Calculated properties

* AlPO4 (aluminum phosphate) (I-4, tetragonal): hybrid DFT (HSE06) calculated smallest valence-to-conduction band separation at the same k-point 7.66 eV
* AlVN2 (P63/mmc, hexagonal): DFT (r2SCAN) net magnetic moment μ 0.00 μ_B/atom
* Os2HfGe (Fm-3m), no spin: DFT (r2SCAN) incompressibility 254 GPa
* VO(OH) (vanadium oxyhydroxide) (Pmn21, orthorhombic): r2SCAN+rVV10 shear modulus 92 GPa, Young's modulus 231 GPa
* Lu3TlN (Pm-3m, cubic): DFT (r2SCAN) mean atomic volume 20.2 A^3/atom
* AcFeO2 (R-3m): r2SCAN+U largest atomic magnetic moment 2.92 μ_B, saturation magnetization 0.00 T, magnetic energy difference ΔE = E_other − EFM (lowest-energy other order) -211.4 meV per magnetic atom
* cubic Ba2BiTaO6: DFT (r2SCAN) electronic dielectric permittivity εel (r2SCAN meta-GGA) 5.05
* LiCrVF6 (P42nm, tetragonal): DFT (r2SCAN) mean atomic volume 11.1 A^3/atom
* orthorhombic strontium stannate (Pnma, orthorhombic): DFT (PBE) density 6.15 g cm⁻³, ΔE vs. competing phases -10 meV/atom, cohesive energy of the solid 5.03 eV/atom; vs measured: density = 6.56 g/cm³ (orthorhombic, powder, X-ray density)
* BeCN2 (I-4m2, tetragonal): DFT (r2SCAN) mean atomic volume 9.4 A^3/atom
* SiB5C (C2/m, monoclinic): DFT (PBE) incompressibility 191 GPa
* La2PdPtBi2 (P3m1, trigonal): hybrid DFT (HSE06) calculated band gap Eg 0.00 eV
* NbNiAl (Cmcm): DFT (PBE) mean atomic volume 14.2 A^3/atom
* Sr2Hf2Ta2O11 (P-1, triclinic), compare: mixture: DFT (LDA) DFT-LDA atomic volume 12.18 A^3/atom, E_form calculated within the LDA -3.546 eV/atom
* Ni6Cd2CN (P4/mmm): DFT (r2SCAN) mean atomic volume 11.2 A^3/atom
* Mg2TiPt3 (P4/mmm, tetragonal): DFT (r2SCAN) net magnetic moment μ 0.00 μ_B/atom
* CsTl2F3 (P-3m1, trigonal): G0W0 with spin-orbit coupling calculated band gap Eg 5.08 eV
* La4BiO4I (P4/mmm, tetragonal): r2SCAN+rVV10 density 6.90 g cm⁻³, ΔE vs. competing phases 30 meV/atom, cohesive energy of the solid 6.32 eV/atom, DOS at EF 0.21 per eV per atom
* CuOsO4 (P2/c): DFT (r2SCAN) largest atomic magnetic moment 0.55 μ_B, saturation magnetization 0.18 T, magnitude of the spin polarization at the Fermi level 70 %
* Cd2VO3(PO4) (Cm, monoclinic): B3LYP net magnetic moment μ 0.00 μ_B/atom
* Mn2Ni2Sb (P3m1, trigonal): DFT (r2SCAN) largest atomic magnetic moment 3.90 μ_B, saturation magnetization 1.37 T, magnitude of the spin polarization at the Fermi level 100 %, magnetic energy difference ΔE = E_other − EFM (lowest-energy other order) 6 meV per magnetic atom
* Y5Pt2In4 (Pbam, orthorhombic): PBEsol, quasi-harmonic to first order PBEsol coefficient of linear thermal expansion (CLTE) at 300 K, averaged over the three axes 11.9 ×10⁻⁶ K⁻¹, PBEsol mean coefficient of linear thermal expansion (CLTE) between 300 and 1000 K 12.2 ×10⁻⁶ K⁻¹, mode-averaged Grüneisen parameter at 300 K calculated with the PBEsol functional 1.58
* Gd2CrO4 (Cmce, orthorhombic): r2SCAN+U mean atomic volume 13.3 A^3/atom
* Ra9Pr4W11O48 (P1, triclinic): DFT (r2SCAN) density 7.31 g cm⁻³, ΔE vs. competing phases 13 meV/atom